First-principles data

ZB GaAs, vanadium incorporated on the gallium sublattice, charge -1, spin 3/2, about C3v symmetry, nucleus: As with 3 Ga at 2.42 Å and 1 V at 2.50 Å, 2.5 Å from the atom with the most spin by PBEsol on HSE06 geometries => arsenic-75 quadrupolar coupling constant CQ -103 MHz, ∫(ρ↑ − ρ↓) dV over the atom's Voronoi cell -0.002 electrons